{"compound": "Sr3B2S6", "space_group": "C2/c", "system": "Be-for-B substitution (Be_B)", "method": "r2SCAN with HSE06 band edges", "emission width at 300 K (electron capture at charge 0) [eV]": 0.54}
{"compound": "Sr2MgWO6", "space_group": "I4/m", "system": "Sr vacancy", "method": "r2SCAN with HSE06 band edges", "remark": "further charges may be stable", "emission width at 300 K (electron capture at charge -1) [eV]": 0.71}
{"compound": "8H-zinc monosulfide", "space_group": "P63mc", "system": "Zn on the S site (Zn_S), 2b site (1/3, 2/3, 0.22)", "method": "r2SCAN with HSE06 band edges", "emission width at 300 K (hole capture at charge +1) [eV]": 0.42}
{"compound": "rutile tin(IV) oxide", "system": "Cd-for-Sn substitution (Cd_Sn)", "method": "DD-RSH-CAM", "remark": "further charges may be stable", "emission width at 300 K (electron capture at charge -1) [eV]": 0.53}
{"compound": "Cd4Te2SeS", "space_group": "I-42m", "system": "vacant Cd site (Va_Cd)", "method": "r2SCAN+rVV10 with HSE06 band edges", "remark": "further charges may be stable", "emission width at 300 K (electron capture at charge -1) [eV]": 0.22}
{"compound": "RhSF", "space_group": "P3m1", "system": "S vacancy", "method": "r2SCAN+rVV10 with HSE06 band edges", "remark": "further charges may be stable", "emission width at 300 K (hole capture at charge -1) [eV]": 0.30}
{"compound": "Hf2Na5F13", "space_group": "C2/m", "system": "Hf on the Na site (Hf_Na), 2a site at (0, 0, 0)", "method": "r2SCAN with HSE06 band edges", "emission width at 300 K (hole capture at charge +2) [eV]": 0.81}
{"compound": "fergusonite LaNbO4", "space_group": "C2/c", "system": "Zr on La's site", "method": "r2SCAN with HSE06 band edges", "remark": "further charges may be stable", "emission width at 300 K (hole capture at charge 0) [eV]": 0.66}
{"compound": "CaBi2O4", "space_group": "C2/m", "system": "interstitial O", "method": "r2SCAN with HSE06 band edges", "emission width at 300 K (hole capture at charge -2) [eV]": 0.48}
{"compound": "calcium carbodiimide", "space_group": "R-3m", "system": "Si-for-N substitution (Si_N)", "method": "r2SCAN with HSE06 band edges", "remark": "further charges may be stable", "emission width at 300 K (electron capture at charge 0) [eV]": 0.58}
{"compound": "barium hydroxide bromide", "space_group": "Pnma", "system": "vacant H site (Va_H)", "method": "r2SCAN with HSE06 band edges", "emission width at 300 K (electron capture at charge 0) [eV]": 0.64}
{"compound": "hexagonal lanthanum sesquioxide", "space_group": "P-3m1", "system": "interstitial Si atom (Si_i)", "method": "r2SCAN with HSE06 band edges", "remark": "further charges may be stable", "emission width at 300 K (hole capture at charge +2) [eV]": 0.71}